HSE06 hybrid DFT predicts that CoNiAlSi₂ (No. 13) (periodic 2/2 multilayer) has an electronic density of states near the Fermi level (within about 0.4 eV) of 0.153 states/eV per atom.
WC predicts that CuPtCo2O4 (P2/m) (1 + 1 superlattice) has an electronic density of states near the Fermi level (within about 0.4 eV) of 0.427 states/eV per atom.
MS-B86bl predicts that fluorite-type platinum dialuminide (No. 225) has an electronic density of states near the Fermi level (within about 0.4 eV) of 0.389 states/eV per atom.
optB88-vdW predicts that Sc₂SbS (No. 166) has an electronic density of states near the Fermi level (within about 0.4 eV) of 0.482 states/eV per atom.